First-principles data

r2SCAN predicts that a Fe3 S4 Tl2(110) slab (space group Ibam) (terminated by Tl over 2 S) has a local moment on the iron atoms nearest the surface of 2.90 μB. r²SCAN with HSE06 band edges predicts that N replacing P in gamma-manganese tetraphosphide (Wyckoff position 4a at (0.29, 0.06, 0.52), chemical potentials most favourable to the defect) has a defect formation energy at mid-gap of 2.13 eV. r2SCAN predicts that a randomly mixed alloy of Mg0.714Zn0.286V2O6 (space group C2/m) has a cell volume per atom of 11.2 Å^3/atom. HSE06 gives O at an interstitial site complexed with H at an interstitial site in β-trisilicon tetranitride a metastable (+/0) donor level above the valence band of 1.25 eV, a metastable donor ionization energy (+/0) of 4.52 eV, a metastable (2−/3−) triple acceptor level above the valence band of 4.12 eV and a metastable (2−/3−) triple acceptor level below the conduction band of 1.65 eV.